ordered Sn$_{0.3}$Si$_{0.7}$ (#119), -1.5% biaxial strain in the (001) plane by SevenNet-0 (machine-learned potential) (remark: doubtful: it relaxed to a cell whose proportions differ from the given one's by over 8%) -> energy relative to the unstrained cell 2.640 meV/atom, mean in-plane stress, positive in tension -1.179 GPa
SrO$_2$ (#71), -1% uniaxial strain along [100] by LDA -> calculated smallest direct gap 2.073 eV